First-principles data

PBE0-D3(BJ) run on gaseous MoCl5(OiPr) finished: shortest Mo-Cl distance, centre to ligand = 2.287 Å, r_max(Mo–Cl), central atom to ligand = 2.331 Å, Mo-O bond distance, center to ligand = 1.789 Å, intrinsic atomic orbital charge on the central Mo = 1.40 e, QTAIM charge on the central Mo = 2.45 e
r²SCAN+rVV10//rev-vdW-DF2 run on CHNH2* dissociation to NH2* + CH* on CoSi2(111)-Si (remark: the same calculation in rev-vdW-DF2 missed its lab check) finished: reaction barrier measured from the adsorbed reactant = 0.87 eV